Simulation summary

With MS-B86bl, we obtain for BaCaRh6Ge4 (P6/mmm, No. 191) a volume of 17.6 Å³/atom.
Calculations on a neutral selenium-on-tin antisite in a sheet of Sn2TeSe6 (27-atom supercell, referenced to the pure elements) with r2SCAN+D3(BJ) yield a formation energy of 2.06 eV.
Calculations on a LaIrAl2(11-20) slab (R3m, No. 160) (6.5 Å thick film) with PBEsol yield a surface energy of 1.38 J/m2.
Calculations on UIrSi (Pnma) with PBEsol+D3(BJ) yield a density of states within about 0.4 eV of the Fermi level of 1.705 states/eV per atom, a spin polarisation near the Fermi level of 42.95 % and a largest spin moment on one atom of 0.999 μB.